{"formula": "AgCu2Cl4", "sg": "P-42m", "xc": "GFN1-xTB (tight binding)", "lowest optical phonon frequency at Γ (imaginary shown as negative) [1/cm]": 51.85}
{"formula": "HgMg7S6Se2", "sg": "P3m1", "xc": "PBEsol+D3(BJ)", "computed electronic band gap [eV]": 1.4}
{"formula": "C₆Cl₂N₄S₂", "sg": "P2₁/c, no. 14", "case": "at 4 GPa", "xc": "DD-RSH-CAM", "computed electronic band gap [eV]": 2.2}
{"formula": "AlLaBaO₄", "sg": "Imma, no. 74", "xc": "r²SCAN", "mh* (harmonic average over directions) [m_e]": 1.620}